[r²SCAN ΔSCF] amorphous In-Ga-Zn-O (In:Ga:Zn = 2:1:2), In atom (with a share of the trapped electrons; neighbours O at 2.15, 2.19, 2.19 and 2.19 Å; nearest metal Zn at 2.76 Å; 1.76 Å from the defect) at an O vacancy (charge 0; the missing O was bonded to 1 In, 1 Ga and 1 Zn; nearest metals Zn at 1.7 Å, In at 1.8 Å, Ga at 2.4 Å, Zn at 2.9 Å and In at 3.2 Å) (remark: not checked against measurements; a learned potential made the glass): In 3d core-level binding energy shift relative to the In average in the defect-free film = -0.58 eV
[HSE06-D3//r²SCAN+rVV10] HCl adsorbed on amorphous SiO₂ (OSiMe3: 2.1 nm⁻², OH: 2.1 nm⁻²), coverage 0.69 × 10¹⁴ cm⁻², molecular state (remark: not checked against measurements; one small patch, and a learned potential made the glass; the surface is metastable, as it has a lower form): adsorption energy E_ads (negative = exothermic) = -0.43 eV
[PBE0-D3(BJ)//ωB97X-D3(BJ)] the gas-phase dissociative ionization e⁻ + CoCl2(NH3) → CoCl2⁺ + NH3 + 2 e⁻ (remark: not checked against measurements): thermodynamic energy threshold E_thr at 0 K = 11.51 eV
[ωB97M-V/C-PCM//B3LYP-D4] aqueous cleavage of the Si-N bond of SiF3-NHSiH3 (a cluster model of silicon nitride) by acetic acid, 1 M etchant, 3 more waters treated explicitly, associative channel, distinct from the lowest-lying path found (remark: this method missed its lab check; rough, as a constrained structure stands in for a saddle; ωB97M-V's Si-N barriers are far below those from measured etch rates): Gibbs free energy barrier at 25 °C (largest rise from the reactants or any preceding minimum) = 55.5 kJ/mol
[LAK on r²SCAN geometries] a-In-Ga-O (cation ratio In:Ga = 3:1), O atom (bonded to 1 In and 2 Ga; 2.98 Å from the defect) at an O vacancy (charge +2; the missing O was bonded to 1 In and 2 Ga; nearest metals Ga at 2.1 Å, In at 2.3 Å, Ga at 2.8 Å, In at 3.4 Å and Ga at 3.4 Å) (remark: such values missed their lab check; a learned potential made the glass; includes a lasting rearrangement of the glass): ¹⁷O quadrupolar coupling constant C_Q = 3.26 MHz
[PBEsol + Landauer transport] Mn substituting for Si at the (110) twin boundary in MnP-type NiSi, 1.47 solute atoms per nm² (remark: the same calculation in r2SCAN missed its lab check on pure metals' clean boundaries; what a magnetic solute adds depends strongly on the functional; may not be converged): specific resistance of the spin-up channel = 2.56 fΩ m², RA_↓ = 2.69 fΩ m²
[ωB97M-V//ωB97X-D3(BJ)] I⁺ elimination from SnH₂I⁺ in vacuum to yield SnH₂ (remark: not checked against measurements): D(0 K) = 4.41 eV
[ωB97X-D3(BJ)] gaseous In(O2CH)3⁺, doublet, rearranged, cation of: tris(formato)indium: Hirshfeld charge of the indium atom = 0.91 e, In Hirshfeld spin population = 0.00